Computed values

Ca2 Cu2 Sn1 (C2/c), (100) face, 14.1 Å thick
functional: DFT (r2SCAN)
density of states within about 0.2 eV of the Fermi level: 0.411 states/eV per atom

CoPt2Pd2 (I4/mmm), (110) surface, 3.8 Å film
functional: hybrid DFT (HSE06)
density of states within about 0.2 eV of the Fermi level: 0.483 states/eV per atom
spin polarisation near the Fermi level: -49.51 %
largest spin moment on one atom: 2.550 μB

Ni1 Ru1 Y2 (P4/mmm), (110) face, 9.5 Å thick
functional: hybrid DFT (HSE06)
remark: doubtful
density of states within about 0.2 eV of the Fermi level: 0.593 states/eV per atom

orthorhombic PtSi (Pnma), (110) surface, 6.1 Å film
functional: WC
density of states within about 0.2 eV of the Fermi level: 0.377 states/eV per atom

Ag3 Co1 Cu2 (C2/m), (100) face, 4.1 Å thick
functional: DFT (r2SCAN)
density of states within about 0.2 eV of the Fermi level: 0.406 states/eV per atom
spin polarisation near the Fermi level: -33.16 %
largest spin moment on one atom: 1.918 μB

Cu2 La1 P2 (I4/mmm), (100) face, 5.8 Å thick
functional: DFT (LDA)
density of states within about 0.2 eV of the Fermi level: 0.500 states/eV per atom

Ba4Mg5La (P4/mmm), (110) surface, 5.9 Å film
functional: hybrid DFT (HSE06)
remark: doubtful
density of states within about 0.2 eV of the Fermi level: 1.003 states/eV per atom

B2 Co1 Ir1 Sr1 (I-4m2), (100) face, 5.6 Å thick
functional: DFT (PBEsol)
density of states within about 0.2 eV of the Fermi level: 0.573 states/eV per atom

Sc2O (I41/amd), (001) surface, 12.0 Å film
functional: hybrid DFT (HSE06)
density of states within about 0.2 eV of the Fermi level: 0.421 states/eV per atom

Fe2 Pt3 V1 (P4/mmm), (110) face, 7.6 Å thick
functional: DFT (r2SCAN)
remark: doubtful
density of states within about 0.2 eV of the Fermi level: 0.853 states/eV per atom
spin polarisation near the Fermi level: -34.23 %
largest spin moment on one atom: 3.390 μB

Co1 Ni2 Ru3 (Cm)
functional: DFT (r2SCAN)
density of states within about 0.2 eV of the Fermi level: 1.004 states/eV per atom

In2 Pd4 Ti3 (P-3m1)
functional: WC
density of states within about 0.2 eV of the Fermi level: 0.841 states/eV per atom
spin polarisation near the Fermi level: 11.44 %
largest spin moment on one atom: 0.336 μB

O4 Sr2 Tc1 (I4/mmm), (001) face, 19.2 Å thick
functional: HLE17
density of states within about 0.2 eV of the Fermi level: 0.379 states/eV per atom

Ir2 Sc3 Zn1 (P4/mmm), (101) face, 6.1 Å thick
functional: HSE12
remark: doubtful
density of states within about 0.2 eV of the Fermi level: 0.511 states/eV per atom

discandium carbide (P-3m1), (10-10) face, 11.4 Å thick
functional: DFT (LDA)
density of states within about 0.2 eV of the Fermi level: 1.086 states/eV per atom

Co3 Ga1 Mg2 (P6_3/mmc), (10-10) face, 8.4 Å thick
functional: DFT (r2SCAN)
density of states within about 0.2 eV of the Fermi level: 0.544 states/eV per atom
spin polarisation near the Fermi level: -19.10 %
largest spin moment on one atom: 1.726 μB

Co1 Cu5 Ni4 (C2/m)
functional: DFT (PBEsol)
density of states within about 0.2 eV of the Fermi level: 1.022 states/eV per atom
spin polarisation near the Fermi level: -61.55 %
largest spin moment on one atom: 1.692 μB

Ag5 Ba3, thin film exposing the (110) face, thickness ≈ 9 Å, Ca substituted for the outermost Ba
functional: DFT (r2SCAN)
density of states within about 0.2 eV of the Fermi level: 0.462 states/eV per atom

Cu8Si (I4/mmm), (100) surface, 3.8 Å film
functional: HSE12
density of states within about 0.2 eV of the Fermi level: 0.240 states/eV per atom

Ge1 Mo1 Zr1 (Pnma), (100) face, 7.0 Å thick
functional: hybrid DFT (HSE06)
density of states within about 0.2 eV of the Fermi level: 0.478 states/eV per atom

TaB2 (I41/amd), (100) surface, 7.9 Å film
functional: HISS
density of states within about 0.2 eV of the Fermi level: 0.192 states/eV per atom

La1 Rh2 Zn5 (Immm)
functional: DFT (PBEsol)
density of states within about 0.2 eV of the Fermi level: 0.440 states/eV per atom
shear modulus (Hill average): 25.12 GPa
Young's modulus (Hill average): 69.00 GPa
Poisson's ratio (Hill average): 0.373
longitudinal speed of sound in a polycrystal: 3.885 km/s
transverse speed of sound in a polycrystal: 1.747 km/s

AgSnBi (I4mm)
functional: WC
density of states within about 0.2 eV of the Fermi level: 0.472 states/eV per atom

Au1 Mg8 Rh2 (C2/m), (001) face, 6.2 Å thick
functional: BEEF-vdW
density of states within about 0.2 eV of the Fermi level: 0.465 states/eV per atom